* Ti5CN4 [R-3m], O substituting for N (site 2 of 2), 8.33% O: DFT-PBE electronic density of states near the Fermi level (within about 0.4 eV) 0.389 states/eV per atom
* Sn2GeSiO8 [P-1, #2]: r²SCAN+D3(BJ) ΔHf -2.1 eV/atom
* LuScGaAlO6 [R3, #146]: DFT-PBE (remark: doubtful) lattice parameter along the a axis 5.240 Å, cell parameter along the c axis 13.67 Å, average distance d_avg from Lu to the 6 nearest atoms 2.253 Å
* beta-Si3N4 [P63/m, #176]: DFT-r2SCAN computed Eg 4.9 eV [expt.: Si3N4 (amorphous): band gap 5.0 eV (298 K)]
* PtPdGeSi [P21/m, #11]: SevenNet-0 (machine-learned potential) incompressibility 127 GPa
* CdSn5O6 [Pmm2], neutral O vacancy (site 4 of 4), 24-atom cell, from the pure elements: DFT (LDA) (remark: doubtful: this method may have relaxed the cell to another structure than the given one) formation energy 3.0 eV
* PtCu2 [P21/m, #11], (100) surface plane, 8.9 Å thick: WC electronic density of states near the Fermi level (within about 0.2 eV) 0.475 states/eV per atom
* WSSe [P-6m2, #187], neutral vacancy on the W sublattice (V_W) (next to 6 Se), 24-atom supercell: PBE+D3(BJ) average nearest-neighbor outward relaxation at the defect site -0.084 Å, max. displacement of host atoms 0.085 Å
* GaAl2Sb3 [P3m1, #156], (11-20) surface plane, 8.7 Å thick: DFT-HSE06 computed Eg 1.2 eV
* Fe3Ni2 [C2/m, #12], (100) surface plane, 11.3 Å thick: DFT-PBEsol computed Eg 0.0 eV
* TaW6 [Fmmm, #69], (010) surface plane, 9.0 Å thick: DFT-r2SCAN electronic density of states near the Fermi level (within about 0.2 eV) 0.699 states/eV per atom
* ordered In0.4Al0.6N [R-3m, #166], neutral vacancy on the N sublattice (V_N) (site 1 of 3), 40-atom supercell, referenced to the pure elements: r²SCAN+D4 (remark: doubtful: it includes the strain energy of another functional's geometry) formation energy 3.7 eV